DFT results

compound & symmetry & functional & remark & energy of mixing from CrFe5Pd2 and VFe5Pd2 in the I4/mmm structure [meV/atom] & Poisson's ratio (Hill average) & longitudinal speed of sound in a polycrystal [km/s] & transverse speed of sound in a polycrystal [km/s] & elastic Debye temperature [K] \\
\hline
VCrFe$_{10}$Pd$_4$ & Cmmm & PBEsol & doubtful & 8.040 & 0.334 & 5.650 & 2.823 & 410.4 \\